reaction Hf(NH3)CpCl* → Hf(NH3)(Cp)* + Cl* on Hf/N-terminated HfN(100) by rev-vdW-DF2 (remark: this method missed its lab check) -> energy barrier for the surface reaction from the adsorbed initial state 0.50 eV
BOC(CH3)(CHC(CH3)(O))* → acac* + B* on the Rh(100) surface, acac: acetylacetonate by r²SCAN+rVV10//rev-vdW-DF2 (remark: the same calculation in rev-vdW-DF2 missed its lab check) -> energy barrier for the surface reaction from the adsorbed initial state 1.12 eV
reaction Ir(MeCp)(cod)* → Ir(cyclo[C(CH2)CHCHCHCH])(cod)* + H* on Ir(211) precovered with 7.7 CO per nm², 1.82 nm² cell, cod: 1,5-cyclooctadiene by RPBE//rev-vdW-DF2 (remark: the reactant is unbound in this method, so this means little) -> energy barrier for the surface reaction from the adsorbed initial state 0.56 eV
the reaction Ni(CH3CH(CH2)CH3)(tmeda)Cl* → Ni(CH3C(CH2)CH3)(tmeda)Cl* + H* on Al-terminated Ni2Al3(10-11), tmeda: tetramethylethylenediamine by r²SCAN+rVV10//rev-vdW-DF2 (remark: the same calculation in rev-vdW-DF2 missed its lab check; may include the slab's own magnetism; further bonds break past the saddle) -> energy barrier for the surface reaction from the adsorbed initial state 0.97 eV
the reaction Rh(CH2CHCH2)(CO)2* → Rh(CH2CHCH2)(CO)* + CO* on Al/Rh-terminated RhAl(110) precovered with 15.8 Rh per nm², 1.01 nm² cell by RPBE//rev-vdW-DF2 (remark: it may split as it lands) -> energy barrier for the surface reaction from the adsorbed initial state 0.04 eV
H-elimination step Mo((CH3)3CN)2(N(CH3)2)2* → Mo(CH3C(CH2)(CH3)N)((CH3)3CN)(N(CH3)2)2* + H* on an Mo(321) surface carrying 16.2 B atoms nm⁻², surface cell area 1.67 nm² by rev-vdW-DF2 (remark: this method missed its lab check on clean surfaces' barriers; an adsorbed state may be short-lived; the barrier may be far too high, as the path may not begin at the reactant's lowest pose) -> energy barrier for the surface reaction from the adsorbed initial state 1.30 eV
reaction Al(CH3CH(CH2)CH3)(N(CH3)2)* → Al(N(CH3)2)* + CH3CH(CH2)CH3* on Al-terminated D023-ZrAl3(110) by optB88-vdW//rev-vdW-DF2 (remark: the same calculation in rev-vdW-DF2 missed its lab check) -> energy barrier for the surface reaction from the adsorbed initial state 0.88 eV
surface reaction CHCHC_ads → C2H2_ads + C_ads at the Al-terminated (100) surface of NiAl by optB88-vdW//rev-vdW-DF2 (remark: the same calculation in rev-vdW-DF2 missed its lab check) -> energy barrier for the surface reaction from the adsorbed initial state 0.96 eV
reaction Ru(C2H5)Cp(CO)2* → Ru(C2H5)(CO)2* + (Cp)* on Ru(0001) precovered with 3.1 C2H5 per nm², surface cell area 1.59 nm² by rev-vdW-DF2 (remark: this method missed its lab check on clean surfaces' barriers; the barrier may be too high, as the path starts above the reactants' lowest state; the path may rise further; only an estimate, as no saddle converged) -> energy barrier for the surface reaction from the adsorbed initial state 0.78 eV
reaction CH3CNC(CH)CH2* → CH2C(CH)N* + CH3C* on Al/Cu-terminated θ-CuAl2(101) by optB88-vdW//rev-vdW-DF2 (remark: the same calculation in rev-vdW-DF2 missed its lab check; the surface itself rearranges) -> energy barrier for the surface reaction from the adsorbed initial state 0.89 eV
the reaction AlH2(Me-amd)* → AlH2* + Me-amd* on Al/Ru-terminated RuAl(110), Me-amd: N,N'-dimethylacetamidinate by RPBE//rev-vdW-DF2 (remark: only an estimate, as no saddle converged; further bonds break past the saddle) -> energy barrier for the surface reaction from the adsorbed initial state 2.82 eV, transition-state level on the energy profile, with the gas-phase reactant as zero -0.24 eV
SiCl4(a) → SiCl3(a) + Cl(a) on Si-terminated t-MoSi2(112) predosed to a coverage of 6.5 Br atoms/nm², surface cell area 1.24 nm² by r²SCAN+rVV10//rev-vdW-DF2 (remark: the same calculation in rev-vdW-DF2 missed its lab check on clean surfaces' barriers; the surface itself rearranges; the layer has a lower arrangement that the search missed; the layer rearranges into a higher form than its reference, and a lower one may exist) -> energy barrier for the surface reaction from the adsorbed initial state 2.03 eV